formula & case & functional & remark & switching barrier [meV per formula unit] \\
\hline
polar orthorhombic (Pca21) Hf$_{0.5}$Zr$_{0.5}$O$_2$ with Sr on 6.25% of the cation sites and compensating vacancies on 3.12% of the O sites & (001) film at 0% biaxial strain, one quasi-random Hf15Zr15Sr2O62 cell, uniform polarization reversal with the polar and spacer layers swapping roles & HSE06 on r2SCAN+rVV10 geometries & not checked against measurements & 56.5 \\